DFT results

We ran r2SCAN+rVV10 on BiB₂Se₄ (P4/nnc, #126) and found that its formation enthalpy is -0.25 eV per atom.
We ran HSE06 on LiBa₂Mg₂Al₅N₈ (P-1, #2) and found that its formation enthalpy is -1.12 eV per atom.
When Ca₄MnSi₃ (I4/mcm, #140) is calculated with r²SCAN, the formation enthalpy is -0.45 eV per atom.
When Ta₄MoFe (P4/mmm, #123) is calculated with r²SCAN, the formation enthalpy is -0.10 eV per atom.
When La2Lu10Mg9Ga4Ge5Ta2O48 (I-4) is calculated with HSEsol, the formation enthalpy is -2.93 eV per atom.
We ran r²SCAN on CuMgBeAlS₄ (Pc, #7) and found that its formation enthalpy is -1.19 eV per atom.
We ran r²SCAN on YNbO₄ (I4₁/amd, #141) and found that its formation enthalpy is -3.35 eV per atom.
When Ni3(HNO3)2(NO3)6 (P21/c) is calculated with r2SCAN+U+rVV10, the formation enthalpy is -0.56 eV per atom.
When Hf₆InN (R-3, #148) is calculated with r²SCAN, the formation enthalpy is -0.55 eV per atom.
We ran r²SCAN on Th₄Os₃ (I-43d, #220) and found that its formation enthalpy is -0.30 eV per atom.
We ran HSE06+D3 on CsK2Sb (Fm-3m) and found that its formation enthalpy is -0.57 eV per atom.
When Pt₂GaGe (P2₁, #4) is calculated with r²SCAN, the formation enthalpy is -0.43 eV per atom.